Calculated properties

[r2SCAN+rVV10] Mn3GeTe (P4/nmm): E_form = -0.30 eV/atom
[r2SCAN+rVV10] Ti3NbP5 (P3m1): E_form = -1.11 eV/atom
[revTPSS] Sc2Pt3Si2 (Pbam): E_form = -1.23 eV/atom
[r2SCAN+rVV10] Hg4SiO4 (I41/a): E_form = -1.21 eV/atom
[r2SCANh] Be7B2C3 (R3m): E_form = -0.18 eV/atom
[r²SCAN] BaCu3PSe5 (P-1): E_form = -0.57 eV/atom
[r²SCAN] Pt2GaB2 (P-3m1): E_form = -0.20 eV/atom
[r²SCAN] La3O4 (R-3m): E_form = -3.44 eV/atom